First-principles data

[r2SCAN+rVV10] Hf0.5Zr0.5O2:Gd (Pca2₁, 6.25% cation-site substitution, 1.56% of O sites vacant for charge balance), (111)-oriented film at +2% biaxial strain, single Hf15Zr15Gd2O63 special quasirandom structure: volume per cation site = 34.69 Å³, mean polar displacement of the anions from their fluorite sites = 0.251 Å, mean in-plane stress (positive if tensile) = 6.3 GPa
[r2SCAN+rVV10] polar orthorhombic (Pca21) Hf0.5Zr0.5O2 with uncompensated vacancies on 3.12% of the O sites, (111) film at 0% biaxial strain, one quasi-random Hf16Zr16O62 cell: volume per cation site = 33.37 Å³, mean polar displacement of the anions from their fluorite sites = 0.306 Å, mean in-plane stress (positive if tensile) = 0.1 GPa
[r2SCAN+rVV10] tetragonal (P42/nmc) ZrO2 with Sc on 6.25% of the cation sites and compensating vacancies on 1.56% of the O sites, clamped to the polar phase's (111) plane at 0% biaxial strain, in its own lowest orientation, one quasi-random Zr30Sc2O63 cell: volume per cation site = 33.51 Å³, mean in-plane stress (positive if tensile) = 0.8 GPa
[r2SCAN+rVV10] wurtzite Al0.75Sc0.25N with Y on 8.33% of the cation sites, (0001) film at +2% biaxial strain, one quasi-random Al32Sc12Y4N48 cell: volume per cation site = 23.86 Å³, c/a ratio = 1.466, mean internal parameter u = 0.4067, mean in-plane stress (positive if tensile) = 5.4 GPa
[r2SCAN+rVV10] polar orthorhombic (Pca21) ZrO2 with Dy on 12.5% of the cation sites and compensating vacancies on 3.12% of the O sites, stress-free, one quasi-random Zr28Dy4O62 cell (remark: a more distorted form of the stress-free polar phase is lower): volume per cation site = 34.78 Å³, mean polar displacement of the anions from their fluorite sites = 0.244 Å
[r2SCAN+rVV10] NaCl-type GaN with 25% Mg and 25% Ti substitution on the cation sublattice, cell and ions relaxed to zero stress, single Ga24Mg12Ti12N48 SQS cell: volume per cation site = 19.15 Å³
[r2SCAN+rVV10] ZrO2:Sr (Pca2₁, 3.12% cation-site substitution, 1.56% of O sites vacant for charge balance), in-plane cell vectors of the polar phase's (001) plane scaled by +1% biaxial strain, own orientation of lowest energy, one special quasi-random Zr31SrO63 cell: volume per cation site = 34.41 Å³, mean in-plane stress (positive if tensile) = 2.1 GPa
[r2SCAN+rVV10] polar orthorhombic (Pca21) Hf0.5Zr0.5O2 with Ti on 6.25% of the cation sites, (001) film at +2% biaxial strain, one quasi-random Hf15Zr15Ti2O64 cell: volume per cation site = 34.23 Å³, mean polar displacement of the anions from their fluorite sites = 0.244 Å, mean in-plane stress (positive if tensile) = 7.3 GPa
[r2SCAN+rVV10] AlN (wurtzite), at zero stress: volume per cation site = 20.74 Å³, c/a ratio = 1.602, mean internal parameter u = 0.3817
[r2SCAN+rVV10] La-doped wurtzite Al0.67Sc0.33N with La on 16.7% of cation sites, cell and ions relaxed to zero stress, single Al24Sc16La8N48 SQS cell: volume per cation site = 26.08 Å³, c/a ratio = 1.510, mean internal parameter u = 0.3998
[r2SCAN+rVV10] Hf0.5Zr0.5O2:Y (Pca2₁, 6.25% cation-site substitution, 1.56% of O sites vacant for charge balance), in-plane cell vectors of the polar phase's (001) plane scaled by +3% biaxial strain, own orientation of lowest energy, one special quasi-random Hf15Zr15Y2O63 cell: volume per cation site = 35.03 Å³, mean in-plane stress (positive if tensile) = 8.5 GPa
[r2SCAN+rVV10] wurtzite Zn0.67Mg0.33O with Na on 4.17% of the cation sites and compensating vacancies on 2.08% of the O sites, stress-free, one quasi-random Zn30Mg16Na2O47 cell, lowest unconstrained path found for polarization reversal in 48 formula units: volume per cation site (at the transition state) = 22.89 Å³, c/a ratio (at the transition state) = 1.353, calculated band gap (at the transition state) = 1.87 eV